Calculated properties

[a collision-limit estimate on CCSD(T)//PBE0-D3(BJ) with Lindemann falloff] gas-phase reaction NiF2 → NiF + F (remark: not checked against measurements; the program warned about an electronic state; a large T1 diagnostic): common logarithm of an upper bound to k in s⁻¹ at 300 °C, N2 bath gas at 100 Pa = -34.7
[a collision-limit estimate on CCSD(T)//PBE0-D3(BJ) with Lindemann falloff] gas-phase reaction NbCp(CO)4 → NbCp(CO)3 + CO (remark: not checked against measurements; a ground state's spin is unsure; the products need a change of spin): common logarithm of an upper bound to k in s⁻¹ at 300 °C, N2 bath gas at 100 Pa = 2.2